Simulation summary

[HSE06] hexagonal La2O3, Cu-on-La substitution, spin magnetic moments of 1 and 0 μB in charge states +1 and 0, respectively (remark: it has rearranged away from the named sites; the same atoms are lower as another defect; such energies were too low in their lab check): Eem for electron capture at q = +1 (vertical, if radiative) = 3.42 eV
[r2SCAN+rVV10] hydrogenated amorphous silicon carbonitride (a-SiCN:H, 21 at.% H, Si46N32C26H28 cell), reaction Si-H + HBr → Si-Br + H2 of one molecule with one Si-H bond, at one 1.49 Å bond picked for a low transition state, with the attacked Si bonded to H at 1.49, N at 1.81, C at 1.94 and C at 2.13 Å, and the leaving H to 1 Si, with the molecule beside it, before it reacts (remark: the glass is a bond-switching model): Si–H distance for the scissile bond (attacked to departing atom) = 1.48 Å, distance of the molecule's bromine atom from the attacked silicon atom = 3.88 Å, distance between the Br of the molecule and the transferred H = 1.46 Å, r(H···H) between the transferring and leaving atoms = 2.19 Å
[r2SCAN] a-In-Ga-O (cation ratio In:Ga = 2:1), O atom (neighbours Ga at 2.11 Å (which has 6 O), In at 2.12 Å (5 O), In at 2.18 Å (5 O), In at 2.31 Å (4 O); 3.44 Å from the defect) at an O vacancy holding one H (charge -1; as H on metal; the missing O was bonded to 2 In and 1 Ga; nearest metals In at 1.6 Å, Ga at 1.8 Å, In at 2.2 Å, In at 3.5 Å and In at 3.5 Å) (remark: such values missed their lab check; a learned potential made the glass; it may ionize in a larger cell; metals trap two of the electrons, and in HSE06 such forms are almost never as stable as charge +1): C_Q(¹⁷O) = -2.39 MHz, quadrupolar asymmetry parameter ηQ = 0.82
[HSE06] N vacancy near the interface of a SiO2 layer on the polar faces of GaN, 3.2-Å depth in GaN relative to interface 2, (000-1) (N-polar) GaN face adjoining SiO2, bonded to 4 Ga atoms (remark: one site in one model): total spin magnetisation in charge state -1 = 0.00 μB, smallest Ga-Ga interatomic distance across the vacant site (charge state -1) = 2.72 Å